{"compound": "LaSe3Y", "space_group": "Pmmn", "method": "HSE06", "calculated band gap [eV]": 1.2}
{"compound": "Nb2PdS5", "space_group": "C2/m", "method": "r2SCAN", "absorption of a small sphere in water (400 to 700 nm) [μm²/μm³]": 8.4, "absorption of a small sphere in water (700 to 1350 nm) [μm²/μm³]": 5.8}
{"compound": "Au6PdV", "space_group": "P4/mmm", "method": "r2SCAN", "resistivity times mean free path along worst axis [×10⁻¹⁶ Ω m²]": 42.0}
{"compound": "AgAsO3", "space_group": "C2/m", "method": "r2SCAN shifted to the HSE06 gap", "refractive index at long wavelengths": 2.02, "electronic permittivity": 4.08, "refractive index at 589 nm": 2.09, "birefringence at long wavelengths": 0.070, "birefringence at 589 nm": 0.103, "onset of direct absorption at 1 per μm [eV]": 2.80}